Co4Mn3CrS8 (space group P-4)
functional: r2SCANh
largest atom-resolved magnetic moment: 4.24 Bohr magnetons
spontaneous magnetization: 0.25 T
ferromagnetic stabilization energy relative to the lowest competing magnetic order: -168 meV per magnetic atom

Tl8Ru8O27 (space group P-4m2, no. 115)
functional: r2SCAN
largest atom-resolved magnetic moment: 1.11 Bohr magnetons
spontaneous magnetization: 0.00 T
ferromagnetic stabilization energy relative to the lowest competing magnetic order: -40 meV per magnetic atom

Mn2Cu2Sn3 (space group Pnma)
functional: r2SCAN
remark: the magnetic order is undecided
largest atom-resolved magnetic moment: 3.50 Bohr magnetons
spontaneous magnetization: 0.31 T
magnitude of the spin polarisation P at the Fermi energy: 14 %
ferromagnetic stabilization energy relative to the lowest competing magnetic order: -37 meV per magnetic atom

NbMnCo (space group Imma)
functional: r2SCAN
largest atom-resolved magnetic moment: 2.74 Bohr magnetons
spontaneous magnetization: 0.00 T
magnitude of the spin polarisation P at the Fermi energy: 0.00 %
ferromagnetic stabilization energy relative to the lowest competing magnetic order: -4 meV per magnetic atom